crystal & case & theory & remark & axial ¹⁸⁹Os hyperfine coupling b (A∥ = a + 2b) [MHz] \\
\hline
diamond cubic silicon & interstitial osmium, charge 0, spin 1, about Td symmetry, nucleus: Os with 10 Si at 2.45 to 2.72 Å, part of the defect and with the most spin & DD-PBE0 on HSE06 geometries & transition-metal guests' couplings missed their lab check; the orbital term is left out, and may be large; the isotropic part lacks core polarization & 0.00 \\